Simulation summary

crystal & space group & method & result \\
\hline
triclinic Sc2Au3P4 & P-1, No. 2 & r²SCAN+rVV10 & ρ_calc 7.67 g/cm3; ΔE vs. competing phases 122 meV/atom; cohesion energy 4.47 eV atom⁻¹; DOS at EF 0.19 per eV per atom \\
trigonal ZnBe2Te3 & P31, No. 144 & r²SCAN+rVV10 & enthalpy of formation -0.47 eV atom⁻¹ \\
orthorhombic Nb2V5Cu3 & Amm2, No. 38 & r²SCAN & ρ_calc 7.54 g/cm3; ΔE vs. competing phases 65 meV/atom; cohesion energy 4.76 eV atom⁻¹; DOS at EF 0.84 per eV per atom \\
orthorhombic Ba2MnF7 & Immm, No. 71 & r²SCAN+U & atomic volume 17.8 Å3/atom \\